DFT results

| formula | symmetry | system | functional | calculated E_gap [eV] |
|---|---|---|---|---|
| Hf2ZrTiN2 | #38 | (010) facet, 15.0 Å slab | DFT-HSE06 | 0.00 |
| Pb4CdTe5 | #12 | (100) facet, 3.9 Å slab | HISS | 0.53 |
| Zr2CoS4 | #8 | - | DFT-PBEsol | 0.00 |
| Ag2Cu3 | #123 | (100) facet, 6.9 Å slab | DFT-HSE06 | 0.00 |
| LaIrAl | - | (010) slab, approximately 8 Å thick, indexed in the ordered unit cell, with Ga on the outermost Al sites | DFT-HSE06 | 0.00 |
| Sr4Mg3Zn2 | C2/m | (110) surface, 4.3 Å film | DFT-HSE06 | 0.00 |
| HfRh6Al5 | #65 | (010) facet, 6.3 Å slab | DFT-HSE06 | 0.00 |
| Sc2SbS | R-3m | - | r2SCAN+rVV10+SOC | 0.00 |